When the (010) surface of MoInO4 in Cmmm (13.6 Å film) is calculated with DFT-PBEsol (remark: doubtful: the cell isn't fully relaxed), the largest local magnetic moment (spin contribution) is 0.599 Bohr magnetons.
When vanadium niobium oxide (VNbO₄) in No. 119 is calculated with HSEsol, the largest local magnetic moment (spin contribution) is 1.656 Bohr magnetons.
We ran DFT (LDA) on a sheet of RuInI6 in C2 (2 layers) and found that its largest local magnetic moment (spin contribution) is 0.648 Bohr magnetons.
When the (11-20) surface of Gd2CCl in R-3m (3.6 Å film) is calculated with DFT-r2SCAN, the largest local magnetic moment (spin contribution) is 6.995 Bohr magnetons.